First-principles data

| crystal | symmetry | case | theory | remark | result |
|---|---|---|---|---|---|
| triclinic InGaSe2 | P-1 | - | HSE12s | - | mean electron mass 0.16 electron masses |
| cubic CaAgCu4 | F-43m | Na dopant on a Ca site, sublattice concentration 1/4 | DFT (r2SCAN) | - | lattice constant a 7.076 Å; mean distance from the doped site to its 16 nearest neighbours 2.940 Å; change in volume per atom -1.407 % |
| cubic SrCa7 | Fm-3m | - | rev-vdW-DF2 | - | density of states within about 0.4 eV of the Fermi level 1.247 states/eV per atom |
| monoclinic BaHCl2 | P2/m | - | DFT (PBEsol) | - | bulk modulus 34 GPa |
| monoclinic Ni3CuSn3(0 1 0) | Cm | 10.1-Å-thick slab | hybrid DFT (HSE06) | - | work function 4.52 eV |
| monoclinic Ti3V2N4(0 0 1) | C2/m | 12.4-Å-thick slab | DFT-LDA | - | density of states within about 0.2 eV of the Fermi level 0.650 states/eV per atom |
| NbRhAl2 | - | (110)-cut slab, ~8 Å thick, indexed on the ordered crystal's axes, outermost Al replaced by Co | DFT (r2SCAN) | doubtful | work function 4.40 eV |
| tetragonal Mg12AuIn3 | P4/mmm | Pb dopant on an In site (site 1 of 2), sublattice concentration 1/6 | DFT-LDA | doubtful: it includes the strain energy of another functional's geometry | substitution energy 0.14 eV |
| tetragonal FrCuF3 | I4/mcm | - | hybrid DFT (HSE06) | - | calculated band gap 0.00 eV |
| rhombohedral Mg4ZnHg3F8 | R-3m | - | DFT (PBEsol) | - | density of states within about 0.4 eV of the Fermi level 0.107 states/eV per atom; elastic constant C11 76.78 GPa; elastic constant C12 18.14 GPa; elastic constant C13 4.69 GPa; elastic constant C33 7.44 GPa; elastic constant C44 0.17 GPa |
| orthorhombic NbW2Ge2Si4 | Fmm2 | Hf dopant on a Nb site, sublattice concentration 1/4 | SevenNet-0 (machine-learned potential) | - | substitution energy -0.03 eV |
| FeCo3 | R-3m | - | DFT (PBEsol) | - | energy of formation 0.05 eV per atom |